Calculated properties

[HSE06] hafnon (HfSiO₄), F_O–Al_Si complex (remark: Al_Si–F_O(-2) has rearranged away from the named sites; the host may rearrange around Al_Si–F_O(-2); the host may rearrange around F_O(-1)): binding energy Eb (isolated defects minus complex) for (Al_Si-F_O)²⁻ from Al_Si¹⁻ + F_O¹⁻ = -0.73 eV
[r2SCAN] C in Fd-3m, Mg on C's site next to interstitial C: binding energy Eb (isolated defects minus complex) for (Mg_C-Cᵢ)¹⁻ from Mg_C¹⁻ + Cᵢ⁰ = 3.91 eV, binding energy Eb (isolated defects minus complex) for (Mg_C-Cᵢ)²⁻ from Mg_C²⁻ + Cᵢ⁰ = 2.45 eV